DFT results

hydroxylated m-HfO2(-111) (2.3 terminal + 2.3 bridging OH nm⁻²) after 3.1 nm⁻² OH → Cl exchanges, one impact of a neutral 25 eV Ar atom, perpendicular incidence, aimed 0.1 Å off the highest Hf atom, path 1.87 Å from O (at the top) and 0.10 Å from Hf (1.0 Å below the top), substrate at 0 K; r²SCAN molecular dynamics (remark: the total energy wasn't well conserved; one trajectory, not a mean); kinetic energy of the remaining atoms at the end of the simulation (543 fs) 4.21 eV; potential energy change at the end of the simulation (543 fs) 4.73 eV; energy extracted by the damping forces emulating the rest of the solid over the whole 543 fs run 6.41 eV